Within PBEsol ΔSCF on r²SCAN geometries, S on O's site next to interstitial F in monoclinic HfO2 [P21/c] (charge +1, on the O site with 3 Hf at 2.04 to 2.14 Å, atom: F with 3 Hf at 2.16 to 2.44 Å, 5 O at 2.36 to 2.75 Å and 1 S at 2.58 Å, part of the defect) (remark: such values missed their lab check, which had only other elements) is found to have a ΔE_B(F 1s) relative to F_O (q = +1) of -1.28 eV.
gaseous Al(O2CH)3 (name: tris(formato)aluminium) was studied in ωB97X-D3(BJ), where its zero-point vibrational energy (ZPVE) equals 2.058 eV.
An O atom (bonded to 2 Ge at 1.74 to 1.75 Å with an angle of 142°; 5.0 Å into the amorphous GeO2 from the interface) in a stack of GeO2 on (001) germanium (model 2) was studied in hybrid DFT (HSE06) (remark: one small model of the interface), where its ground-state O partial charge from intrinsic atomic orbitals equals -0.85 e.
Ta(NH2)I3* + HI* formation from Ta(NH2)(HI)I3* on the (10-11) plane of ε-TaN with a terminating N layer was studied in r²SCAN+rVV10//rev-vdW-DF2 (remark: the same calculation in rev-vdW-DF2 missed its lab check; further bonds break past the saddle), where its activation energy from the adsorbed reactant equals 0.24 eV.